{"formula": "ScFe₆Ge₆", "sg": "P6/mmm", "case": "(10-11) face, 3.8 Å thick", "xc": "PBEsol+DMFT", "remark": "not the ground state", "maximum PM-phase persistent d-shell moment [μ_B]": 2.093, "largest instantaneous d-shell magnetic moment [μ_B]": 2.501}
{"formula": "Ir₂Pt", "sg": "P-3m1", "case": "substitutional Ni on the Pt site (NiPt), 1 out of 9", "xc": "PBEsol+DMFT", "maximum PM-phase persistent d-shell moment [μ_B]": 0.301, "largest instantaneous d-shell magnetic moment [μ_B]": 1.055}
{"formula": "Sr₂FePbO₆", "sg": "P2₁/c", "case": "neutral Fe-on-Pb antisite (FePb), 40-atom supercell", "xc": "PBEsol+DMFT", "remark": "not the ground state", "maximum PM-phase persistent d-shell moment [μ_B]": 4.069, "largest instantaneous d-shell magnetic moment [μ_B]": 4.183}
{"formula": "V₂NbTa₂C₅", "sg": "R-3m", "case": "substitutional Ge on the C site (Ge_C) (next to 3 Nb and 3 V), 1 out of 20", "xc": "PBEsol+DMFT", "maximum PM-phase persistent d-shell moment [μ_B]": 0.215, "largest instantaneous d-shell magnetic moment [μ_B]": 1.787}
{"formula": "LiRuO₃", "sg": "R-3c", "case": "(11-20) face, 10.1 Å thick", "xc": "PBEsol+DMFT", "maximum PM-phase persistent d-shell moment [μ_B]": 0.518, "largest instantaneous d-shell magnetic moment [μ_B]": 1.718, "quasiparticle mass renormalization": 1.396}
{"formula": "MnHgTe2", "sg": "R-3m", "case": "Ga substituting for Hg, 1 in 7", "xc": "PBEsol+DMFT", "maximum PM-phase persistent d-shell moment [μ_B]": 3.390, "largest instantaneous d-shell magnetic moment [μ_B]": 3.571}
{"formula": "SrCoSeO6", "sg": "P312", "xc": "PBEsol+DMFT", "maximum PM-phase persistent d-shell moment [μ_B]": 0.980, "largest instantaneous d-shell magnetic moment [μ_B]": 1.539}
{"formula": "Mn₂FeB₂", "sg": "P4/mbm", "case": "(101) face, 5.1 Å thick", "xc": "PBEsol+DMFT", "maximum PM-phase persistent d-shell moment [μ_B]": 3.409, "largest instantaneous d-shell magnetic moment [μ_B]": 3.598}
{"formula": "MnCo₅Ga₄", "sg": "P4/mmm", "xc": "PBEsol+DMFT", "maximum PM-phase persistent d-shell moment [μ_B]": 3.440, "largest instantaneous d-shell magnetic moment [μ_B]": 3.623}
{"formula": "LaNiGeN", "sg": "P4/nmm", "xc": "PBEsol+DMFT", "maximum PM-phase persistent d-shell moment [μ_B]": 0.086, "largest instantaneous d-shell magnetic moment [μ_B]": 0.989}
{"formula": "Cu₂Ti₃CrS₈", "sg": "R-3m", "case": "substitutional N on the S site (NS) (next to 1 Cu and 3 Ti), 1 out of 16", "xc": "PBEsol+DMFT", "remark": "not the ground state", "maximum PM-phase persistent d-shell moment [μ_B]": 3.126, "largest instantaneous d-shell magnetic moment [μ_B]": 3.362}
{"formula": "delafossite CuAlO2", "sg": "R-3m", "case": "Fe substituting for Cu, 14.3% Fe", "xc": "PBEsol+DMFT", "maximum PM-phase persistent d-shell moment [μ_B]": 3.170, "largest instantaneous d-shell magnetic moment [μ_B]": 3.268}
{"formula": "V2TaMoS8", "sg": "P-6m2", "case": "I substituting for S (site 4 of 4), 1 in 24", "xc": "PBEsol+DMFT", "maximum PM-phase persistent d-shell moment [μ_B]": 0.613, "largest instantaneous d-shell magnetic moment [μ_B]": 1.860}
{"formula": "W₃VS₅Se₃", "sg": "P3m1", "case": "neutral W vacancy (Vac_W) (site 2 of 3), 36-atom supercell", "xc": "PBEsol+DMFT", "maximum PM-phase persistent d-shell moment [μ_B]": 0.515, "largest instantaneous d-shell magnetic moment [μ_B]": 1.838}
{"formula": "Ti₂CoGa", "sg": "P4/mmm", "xc": "PBEsol+DMFT", "maximum PM-phase persistent d-shell moment [μ_B]": 0.284, "largest instantaneous d-shell magnetic moment [μ_B]": 1.649, "quasiparticle mass renormalization": 1.358}
{"formula": "RhCoZnAl", "sg": "F-43m", "case": "(110) face, 4.1 Å thick", "xc": "PBEsol+DMFT", "maximum PM-phase persistent d-shell moment [μ_B]": 1.278, "largest instantaneous d-shell magnetic moment [μ_B]": 1.659, "quasiparticle mass renormalization": 4.534}
{"formula": "8H-SiC", "sg": "P6₃mc", "case": "substitutional Mn on the Si site (MnSi) (site 2 of 4), x_Mn = 12.5%", "xc": "PBEsol+DMFT", "maximum PM-phase persistent d-shell moment [μ_B]": 2.202, "largest instantaneous d-shell magnetic moment [μ_B]": 2.726}
{"formula": "Ru3Rh", "sg": "P-6m2", "xc": "PBEsol+DMFT", "maximum PM-phase persistent d-shell moment [μ_B]": 0.107, "largest instantaneous d-shell magnetic moment [μ_B]": 1.613}
{"formula": "K2NiF4-type Sr₂RuO₄", "xc": "PBEsol+DMFT", "maximum PM-phase persistent d-shell moment [μ_B]": 0.846, "largest instantaneous d-shell magnetic moment [μ_B]": 1.734}
{"formula": "NdNi₂P₂", "sg": "I4/mmm", "xc": "PBEsol+DMFT", "maximum PM-phase persistent d-shell moment [μ_B]": 0.043, "largest instantaneous d-shell magnetic moment [μ_B]": 0.972}
{"formula": "Co5Pd2Ni", "sg": "R3m", "xc": "PBEsol+DMFT", "maximum PM-phase persistent d-shell moment [μ_B]": 1.174, "largest instantaneous d-shell magnetic moment [μ_B]": 1.754}
{"formula": "TiCrAl₆", "sg": "P4/mmm", "xc": "PBEsol+DMFT", "maximum PM-phase persistent d-shell moment [μ_B]": 1.597, "largest instantaneous d-shell magnetic moment [μ_B]": 2.451}
{"formula": "LaNiO₂", "sg": "P4/mmm", "case": "substitutional Cr on the Ni site (CrNi), 1 out of 8", "xc": "PBEsol+DMFT", "maximum PM-phase persistent d-shell moment [μ_B]": 3.618, "largest instantaneous d-shell magnetic moment [μ_B]": 3.727}
{"formula": "Ti₄GeN₂O", "sg": "Amm2", "xc": "PBEsol+DMFT", "maximum PM-phase persistent d-shell moment [μ_B]": 0.106, "largest instantaneous d-shell magnetic moment [μ_B]": 1.541, "quasiparticle mass renormalization": 1.217}
{"formula": "ScMnFeB₂", "sg": "I-4m2", "case": "neutral N at an interstitial site (Nᵢ), 25-atom supercell", "xc": "PBEsol+DMFT", "maximum PM-phase persistent d-shell moment [μ_B]": 1.004, "largest instantaneous d-shell magnetic moment [μ_B]": 2.148}
{"formula": "VSn₂NbS₈", "sg": "P2/m", "case": "substitutional Cl on the S site (Cl_S) (site 2 of 4), 1 out of 16", "xc": "PBEsol+DMFT", "maximum PM-phase persistent d-shell moment [μ_B]": 2.105, "largest instantaneous d-shell magnetic moment [μ_B]": 2.484}
{"formula": "VPdS₂", "sg": "P-6m2", "case": "(11-20) face, 6.1 Å thick", "xc": "PBEsol+DMFT", "maximum PM-phase persistent d-shell moment [μ_B]": 0.490, "largest instantaneous d-shell magnetic moment [μ_B]": 1.872, "quasiparticle mass renormalization": 1.369}
{"formula": "TiAu2", "sg": "I4/mmm", "case": "Mg substituting for Ti, 11.1% Mg", "xc": "PBEsol+DMFT", "maximum PM-phase persistent d-shell moment [μ_B]": 0.410, "largest instantaneous d-shell magnetic moment [μ_B]": 1.684}
{"formula": "Ru3CoAgAl5", "sg": "Cm", "case": "neutral Ru vacancy (next to 1 Ag, 7 Al, 2 Co and 4 Ru), 30-atom cell", "xc": "PBEsol+DMFT", "maximum PM-phase persistent d-shell moment [μ_B]": 1.730, "largest instantaneous d-shell magnetic moment [μ_B]": 1.939}
{"formula": "RhPtNi2", "sg": "I-4m2", "xc": "PBEsol+DMFT", "maximum PM-phase persistent d-shell moment [μ_B]": 0.264, "largest instantaneous d-shell magnetic moment [μ_B]": 1.269, "quasiparticle mass renormalization": 1.621}
{"formula": "Cu₂PdGeSe₄", "sg": "I-42m", "xc": "PBEsol+DMFT", "maximum PM-phase persistent d-shell moment [μ_B]": 0.178, "largest instantaneous d-shell magnetic moment [μ_B]": 0.851}
{"formula": "1T-TiS2", "sg": "P-3m1", "case": "Pb substituting for Ti, 1 in 9", "xc": "PBEsol+DMFT", "maximum PM-phase persistent d-shell moment [μ_B]": 0.000, "largest instantaneous d-shell magnetic moment [μ_B]": 1.406}